First-principles data

crystal & space group & case & method & remark & result \\
\hline
Fe4CoPt3(100) surface & No. 139 & 3.8 Å film & HISS & doubtful: the cells may be in different spin or electronic states, so their differences needn't come from the stated change & workfunction 4.58 eV \\
La3Pt2Si4 & No. 12 & neutral antisite platinum on the silicon sublattice (PtSi) (next to 2 Pt and 1 Si), 27-atom cell & HISS & - & electronic density of states near the Fermi level (within about 0.4 eV) 0.403 states/eV per atom \\
In2Te & No. 164 & iodine at the tellurium position (ITe), 1 in 9 & r²SCAN+SOC & doubtful & electronic density of states near the Fermi level (within about 0.4 eV) 0.274 states/eV per atom \\
β-platinum dioxide(110) surface & No. 58 & 6.4 Å film & hybrid DFT (HSE06) & doubtful: it includes the strain energy of another functional's geometry & E_surf 1.56 J m⁻² \\
Sr2CoCuP2 & P-6m2 & neutral P-on-Cu antisite, 24-atom cell & DFT (r2SCAN) & - & electronic density of states near the Fermi level (within about 0.4 eV) 0.458 states/eV per atom; spin polarisation in the vicinity of the Fermi level -49.89 %; largest on-site spin moment 1.482 μB \\
NbFeS5 & No. 11 & - & HSEsol & - & calculated band gap 0.00 eV \\
beta-Y2Si2O7 & C2/m & V substituting for Si, 1 in 6 & r²SCAN+rVV10 & - & total magnetization of the cell 1 μB; largest on-site spin moment 0.774 μB \\
Ba5Sr2(11-20) surface & No. 166 & 6.8 Å film & DFT (PBEsol) & - & workfunction 2.47 eV \\